Calculated properties

MACE-MPA-0 (machine-learned potential) predicts that a neutral Ag antisite on the Sn site in ε-Ag$_{3}$Sn [Pmmn, #59] (32-atom cell, Ag-rich) has a formation enthalpy of 0.0 eV.
PBEsol predicts that a neutral Hg vacancy in LiHg3 [P63/mmc] (24-atom cell, Hg-rich) has a formation enthalpy of 0.6 eV.